HSEsol predicts that the (100) surface of Pb₂SnS₃ (space group No. 71) (8.3 Å film) has a calculated band gap of 1.50 eV.

HSE06 gives the (110) surface of B2 rubidium bromide (8.6 Å film) an ionization potential of 5.93 eV.

optB88-vdW predicts that the (112̄0) surface of GeSi₅ (space group No. 156) (7.8 Å film, hydrogen-capped) has an ionization potential of 4.97 eV.

PBEsol gives the (0001) surface of α-bismuth (3.9 Å film) an ionization potential of 4.69 eV.

SevenNet-0 (machine-learned potential) gives Al₃ScN₄ (space group No. 221) a Voigt–Reuss–Hill shear modulus of 167.2 GPa, a Hill Young's modulus E_H of 423.2 GPa, an excess enthalpy over a mechanical mixture of Fm3̄m ScN and Fm3̄m AlN of 156.0 meV/atom, a Poisson's ratio from the Hill-averaged bulk and shear moduli of 0.265, a polycrystalline longitudinal sound velocity of 11.35 km s⁻¹ and a polycrystalline transverse sound velocity of 6.416 km s⁻¹.

PBEsol predicts that Al₂GaScN₄ (space group No. 99) has a calculated band gap of 0.72 eV.

LDA gives a sheet of 6R-PbI2 (space group R-3m) (3 layers) a conduction band minimum below the vacuum level of 3.99 eV.

rev-vdW-DF2 predicts that a neutral tellurium interstitial (Teᵢ) in MoWTe₄ (space group No. 164) (36-atom cell, from the pure elements) has a formation enthalpy of 1.97 eV.

WC predicts that chlorine substituting for oxygen (Cl(O)) (next to 3 Cd and 1 Zn) in ZnCdO₂ (space group No. 160) (1 in 14) has a calculated highest occupied to lowest unoccupied eigenvalue gap of 0.000 eV.

PBE+D3(BJ) gives Au2Hg6S3O (space group Pmm2) (remark: doubtful: the cell and its end members may not have kept one structure) an excess enthalpy over a mechanical mixture of Pmma AuHg₃O₂ and Pmma AuHg₃S₂ of 1.939 meV/atom.

MACE-MPA-0 (machine-learned potential) predicts that silicon substituting for boron (Si(B)) in BP (boron phosphide) (space group No. 119) (under +1.5% of biaxial strain in the (001) plane, 1 in 16) has a substitution energy E_sub of 1.25 eV.

r2SCAN+D3(BJ) gives MoWP₂I₂ (space group No. 26) a formation enthalpy of -0.03 eV per atom.

r2SCAN+rVV10 predicts that a 2D sheet of Nb₂LiNaBr₁₂ (space group No. 7) (2 layers) has a cleavage energy of 0.27 J/m².

PBE predicts that the (110) surface of Sn₄Ni₃ (space group No. 12) (7.7 Å film) has an avg. NN distance r_NN of 2.558 Å, a vertical distance between the film's topmost and bottommost nuclei of 7.010 Å and a minimum interatomic distance of 2.520 Å.

LDA gives the (100) surface of SiSn (space group No. 25) (10.7 Å film, hydrogen-capped) a conduction band minimum below the vacuum level of 3.72 eV.

PBEsol predicts that MgAl5 (space group C2/m) has a minimum interatomic distance of 2.810 Å.